Cd<sub>2</sub>MnI<sub>6</sub> [P-31m] was studied in optB86b-vdW, where its largest spin moment on one atom equals 4.339 μB.

Within DFT-HSE06, MnZnSn<sub>2</sub>O<sub>6</sub> [R3] (remark: without LO-TO splitting) is found to have a top optical phonon of 638 cm-1.

ZnSnTe2 [R-3m] was studied in BEEF-vdW, where its density of states within about 0.2 eV of the Fermi level equals 0.200 states/eV per atom.

Within DFT-PBEsol, CsLiCl2 [P4/nmm] is found to have a volume of 27 Å³/atom.

HgZn<sub>5</sub>S<sub>3</sub>Te<sub>3</sub> [P3m1] was studied in PET-OMAD-S (machine-learned potential) (remark: without LO-TO splitting), where its top optical phonon equals 316 cm-1.

Within optB88-vdW, AgAlCOCl<sub>4</sub> [P-1] is found to have a computed band gap of 4.0 eV.

MoGeO<sub>2</sub> [R-3m] (-1% uniaxial strain along [11-20]) was studied in DFT-HSE06, where its computed band gap equals 0.0 eV.

Y<sub>2</sub>CBr<sub>2</sub> [R-3m] was studied in r²SCAN+D3(BJ) (remark: without LO-TO splitting), where its top optical phonon equals 516 cm-1.